{"compound": "hexagonal RuSc6Te2", "space_group": "P-62m", "system": "-1.5% uniaxial deformation along [1-100]", "method": "MACE-MPA-0 (machine-learned potential)", "V/N [Å^3/atom]": 22.3}
{"compound": "Sr2LaRuO6", "space_group": "P4/mmm", "method": "DFT-r2SCAN", "magnetization M [Bohr magnetons per atom]": 0.29}
{"compound": "Mg2SSe", "space_group": "P3m1", "method": "DFT-PBEsol", "density ρ [g/cm3]": 2.731, "mean nearest-neighbour distance [Å]": 2.478, "cell length a [Å]": 4.119, "lattice constant c [Å]": 6.606, "average Mg-site bond length (4 nearest neighbors) [Å]": 2.509}
{"compound": "BeSe2", "space_group": "P63/mmc", "system": "at 2 GPa", "method": "PBEsol+D3", "V/N [Å^3/atom]": 17.8}
{"compound": "tetragonal LaSi2", "space_group": "I41/amd", "system": "at the lattice parameters of CmSi2", "method": "DFT-PBEsol", "min. optical phonon freq. at Γ (imag. as negative) [1/cm]": 136.3}
{"compound": "Ca3NbN3", "space_group": "Cmcm", "method": "DFT-HSE06", "electron effective mass m* [m₀]": 0.38}
{"compound": "monoclinic In5P2As2Sb", "space_group": "C2", "method": "r2SCAN+D3(BJ)", "remark": "doubtful: it includes the strain energy of another functional's geometry", "ΔH_f [eV atom⁻¹]": -0.33}
{"compound": "tetragonal MgCu2Sr2O2Se2", "space_group": "I4/mmm", "method": "DFT-r2SCAN", "m_h* (harmonic average over directions) [m₀]": 0.660}
{"compound": "trigonal Bi2AcLi2Na", "space_group": "P-3m1", "method": "DFT-r2SCAN", "electron effective mass m* [m₀]": 0.41}
{"compound": "rhombohedral BiTlLiK", "space_group": "R3m", "method": "DFT-r2SCAN", "VRH shear modulus G [GPa]": 8.27, "E_VRH [GPa]": 21.28, "single-crystal elastic constant C11 [GPa]": 35.91, "single-crystal elastic constant C12 [GPa]": 13.60, "single-crystal elastic constant C13 [GPa]": 10.44}
{"compound": "rhombohedral AuPd", "space_group": "R-3m", "method": "DFT-PBEsol", "density of states within about 0.2 eV of the Fermi energy [states/eV per atom]": 0.709, "average v_F [10⁵ m/s]": 4.848}
{"compound": "orthorhombic VAlO4", "space_group": "Cmcm", "method": "MACE-MPA-0 (machine-learned potential)", "V/N [Å^3/atom]": 11.4}
{"compound": "trigonal Hg5CdSSe5", "space_group": "P3m1", "method": "SOGGA11", "V/N [Å^3/atom]": 31.8}
{"compound": "triclinic C20H16Br2", "space_group": "P-1", "system": "+1.5% (001) biaxial strain", "method": "HSE06+D3", "theoretical direct gap E_g,dir [eV]": 4.394, "strain energy E_s [meV per atom]": -0.035, "average in-plane normal stress (+ tensile, − compressive) [GPa]": 0.214}
{"compound": "rhombohedral CdLaPSe", "space_group": "R-3m", "system": "lattice fixed to that of LaCdPS", "method": "DFT-r2SCAN", "theoretical band-gap energy [eV]": 0.63}
{"compound": "rhombohedral ScSiS3", "space_group": "R-3", "method": "HSE06+D3", "theoretical direct gap E_g,dir [eV]": 2.188}